Simulation summary

crystal	system	functional	remark	result
CH3F on an amorphous SiO2 film surface with [OH] = 4.1 nm⁻²	0.69 intact molecules per nm²	rev-vdW-DF2//r²SCAN+rVV10	the same calculation in r2SCAN+rVV10 missed its lab check; one small patch, and a learned potential made the glass; the surface is metastable, as it has a lower form	adsorption energy, defined as E(adsorbate/surface) − E(surface) − E(free adsorbate) -0.50 eV
ZrCl4 adsorbed on Si(111), with one Cl on each top Si atom	coverage 0.87 per nm², intact	ωB97M-V//r²SCAN+rVV10	not checked against measurements	adsorption energy, defined as E(adsorbate/surface) − E(surface) − E(free adsorbate) -0.39 eV
SiH2 on an amorphous HfO2 film surface with [OH] = 6.7 nm⁻²	0.84 intact molecules per nm²	HSE06-D3//r²SCAN+rVV10	not checked against measurements; one small patch, and a learned potential made the glass; at best metastable, as a reacted form is lower in r2SCAN+rVV10; a bond of the surface opens	adsorption energy, defined as E(adsorbate/surface) − E(surface) − E(free adsorbate) -1.05 eV
PEt3 adsorbed on hydroxylated α-Al2O3(0001), with 15.3 bridging OH per nm²	0.73 intact molecules per nm²	RPBE-D3//r²SCAN+rVV10	not checked against measurements	adsorption energy, defined as E(adsorbate/surface) − E(surface) − E(free adsorbate) -0.80 eV
Mo(111) with adsorbed MoOBr	-	optB88-vdW//rev-vdW-DF2	the same calculation in rev-vdW-DF2 missed its lab check	energy of adsorption (negative = exothermic) -6.88 eV; formation energy taking Mo(s), HBr(g), H2O(g) and H2(g) as the reference states -3.78 eV